crystal, space group, case, method, remark, specific surface energy [J/m²]
alpha-PbO2-type GeO2, Pbcn, "(001) surface, 7.3 Å film", rigid-ion Morse (force field), -, 2.03
SnC, P3m1, "(11-20) surface, 5.3 Å film", GGA-PBEsol, -, 1.00
monoclinic PdNi₅(100) slab, C2/m, 3.8 Å slab, GGA-PBEsol, -, 2.50
C11b TaNi₂(110) slab, -, 11.2 Å slab, GGA-PBE, -, 2.11
orthorhombic ScTaGe₄(110) slab, F222, 4.5 Å slab, GGA-PBE, -, 1.00
W2GeSi3, Imma, "(001) surface, 4.0 Å film", MACE-MPA-0 (machine-learned potential), -, 1.89
CuPt-ordered In₀.₅Al₀.₅P(112̄0) slab, R3m, 4.0 Å slab, PET-OMat-S (machine-learned potential), -, 0.55
rhombohedral PdHfO₃(112̄0) slab, R3̄, 11.0 Å slab, r2SCAN meta-GGA, doubtful: it includes the strain energy of another functional's geometry, -0.28
monoclinic CaSb₂ (calcium diantimonide), P2₁/m, "(010) surface, 6.4 Å slab", WC, doubtful, 0.80
rhombohedral Cs₂O (caesium oxide), R3̄m, "(112̄0) surface, 6.4 Å slab", PET-OMAD-S (machine-learned potential), -, 0.19
orthorhombic CaCdF₄(100) slab, Pmmn, 3.9 Å slab, PBEsol+D3, -, 0.76
orthorhombic HfSiO₄ (hafnium orthosilicate), Cmmm, "(010) surface, 9.8 Å slab", GGA-PBEsol, -, 1.50
In4AlAs2Sb3, Cm, "(010) surface, 4.5 Å film", PET-MAD-S 1.6 (machine-learned potential), -, 0.45
orthorhombic Fe₃Ni₂(001) slab, Immm, 20.0 Å slab, vdW-DF-cx, doubtful: it includes the strain energy of another functional's geometry, 3.09
orthorhombic ZrTiN(100) slab, Cmmm, 6.9 Å slab, r2SCAN+SOC, doubtful: it includes the strain energy of another functional's geometry, 2.07
monoclinic Ag₂CO₃ (silver(I) carbonate), P2₁/m, "(001) surface, 14.8 Å slab", r2SCAN meta-GGA, -, 0.52